Simulation summary

compound; space group; theory; remark; energy of mixing from ScCuPb and ScMnPb in the P-62m structure [meV/atom]
Sc3Mn2CuPb3; Amm2; PBEsol; doubtful: the cell and its end members may not have kept one structure; 13.21